DFT results

Calculations on the Mössbauer signal from 197Au nuclei in Ba₂AuIn₃Ga₄ (space group P4̄m2, No. 115) with r2SCAN meta-GGA yield a ΔE_Q(Au) of -0.73 mm/s, an electric field gradient (EFG) V_zz at gold nuclei of -6.85 ×10²¹ V/m² and a η_Q(Au) of 0.00. With r2SCAN meta-GGA, we obtain for the Mössbauer signal from 197Au nuclei in HoAuGe (space group P6₃mc, No. 186) a ΔE_Q(Au) of 1.69 mm/s, an electric field gradient (EFG) V_zz at gold nuclei of 15.9 ×10²¹ V/m² and a η_Q(Au) of 0.00.